formula	symmetry	case	theory	remark	A<sub>iso</sub>(¹⁸¹Ta) [MHz]
monoclinic hafnium dioxide	No. 14	tantalum-sulfur pair (Ta<sub>Hf</sub>–S<sub>O</sub>), charge 0, spin 1/2, on the O site with 3 Hf at a mean 2.08 Å, about C1 symmetry, nucleus: Ta with 6 O at 2.08 to 2.21 Å and 1 S at 2.32 Å, part of the defect and with the most spin	PBEsol on HSE06 geometries	transition-metal guests' couplings missed their lab check; much of the isotropic part may be the PAW potential's error; the PAW potential made test molecules' isotropic parts too large; the orbital term is left out, and may be large; the isotropic part lacks core polarization	-233